At the hybrid DFT (HSE06) level, a F–N defect pair (F<sub>O</sub>–N<sub>O</sub>) in c-In<sub>2</sub>O<sub>3</sub> (charge +1, spin 1/2, about C1 symmetry, nucleus: In with 5 O at 2.17 to 2.21 Å and 1 N at 2.21 Å, 2.21 Å from the atom with the most spin) shows a NQCC of ¹¹⁵In of 167 MHz, an EFG asymmetry parameter η of 0.78, an integrated spin magnetization in the atom's Voronoi volume of -0.003 electrons, a PAW-sphere s spin population of the atom of -0.006 electrons, a site-projected net spin of p character (PAW sphere) of -0.004 electrons and a d-orbital spin population in the atom's PAW sphere of 0.002 electrons.